Task: estimate the r²SCAN result for indium at the tin position (site 3 of 3) in Sn<sub>5</sub>BiSe<sub>6</sub> in C2/m (on 1 of 20 sublattice sites).
Answer: doped-site bond distance d<sub>avg</sub>, averaged over the 6 nearest neighbours 3.135 Å

Q: What does r2SCAN+rVV10 give for copper at the tantalum position in 1T-TaS<sub>2</sub> in P-3m1 (on 1 of 9 sublattice sites) (remark: doubtful: the result may have an error that comes from the set-up or the analysis)?
A: The doped-site bond distance d<sub>avg</sub>, averaged over the 6 nearest neighbours is 2.529 Å.

Task: estimate the r²SCAN result for iron at the ruthenium position (site 2 of 3) in BiRu<sub>3</sub>O<sub>6</sub> in R3 (on 1 of 9 sublattice sites).
Answer: doped-site bond distance d<sub>avg</sub>, averaged over the 6 nearest neighbours 2.050 Å

Task: estimate the r²SCAN result for Be substituting for Mg (site 3 of 3) in Mg5P8 in C2/m (1 in 20) (remark: doubtful: the result may have an error that comes from the set-up or the analysis).
Answer: doped-site bond distance d<sub>avg</sub>, averaged over the 6 nearest neighbours 2.610 Å

Q: What does r²SCAN give for iridium at the titanium position (6-fold site) in ε-TiO (on 1 of 18 sublattice sites) (remark: doubtful: the cells may differ in a second way, such as a distortion that only some of them made, so their differences needn't come from the stated change)?
A: The doped-site bond distance d<sub>avg</sub>, averaged over the 6 nearest neighbours is 2.221 Å.

Task: estimate the r²SCAN result for beryllium at the gallium position (6-fold site) in Ga<sub>2</sub>GeO<sub>5</sub> in Pnnm (on 1 of 8 sublattice sites) (remark: doubtful: the result may have an error that comes from the set-up or the analysis).
Answer: doped-site bond distance d<sub>avg</sub>, averaged over the 6 nearest neighbours 2.067 Å

Task: estimate the GGA-PBEsol result for tantalum at the neptunium position (next to 4 O and 2 S) in Np<sub>4</sub>SO<sub>3</sub> in Pm-3m (25% Ta-doped).
Answer: doped-site bond distance d<sub>avg</sub>, averaged over the 6 nearest neighbours 2.501 Å and volume change per atom -1.379 %

Q: What does r²SCAN give for molybdenum at the bismuth position (site 2 of 3) in Sc<sub>3</sub>Bi<sub>2</sub>Se in C2/m (on 1 of 12 sublattice sites)?
A: The doped-site bond distance d<sub>avg</sub>, averaged over the 6 nearest neighbours is 2.754 Å and the volume change per atom is -0.886 %.

Task: estimate the r²SCAN result for phosphorus at the nitrogen position in anti-ReO3-type Na<sub>3</sub>N (on 1 of 8 sublattice sites).
Answer: doped-site bond distance d<sub>avg</sub>, averaged over the 6 nearest neighbours 2.668 Å and volume change per atom -2.412 %

Q: What does r2SCAN+rVV10 give for antimony at the sulfur position in galena (PbS) in Fm-3m (25% Sb-doped) (remark: doubtful: the k-mesh, or the interpolation on it, may be too coarse)?
A: The doped-site bond distance d<sub>avg</sub>, averaged over the 6 nearest neighbours is 3.079 Å.

Q: What does r²SCAN give for copper at the nickel position in Sr<sub>2</sub>NiWO<sub>6</sub> in I4/m (on 1 of 4 sublattice sites) (remark: doubtful)?
A: The doped-site bond distance d<sub>avg</sub>, averaged over the 6 nearest neighbours is 2.058 Å and the volume change per atom is 0.369 %.

Task: estimate the GGA-PBEsol result for nickel at the chromium position in VW<sub>4</sub>CrN<sub>6</sub> in P3m1 (on 1 of 4 sublattice sites) (remark: doubtful: the result may have an error that comes from the set-up or the analysis).
Answer: doped-site bond distance d<sub>avg</sub>, averaged over the 6 nearest neighbours 2.166 Å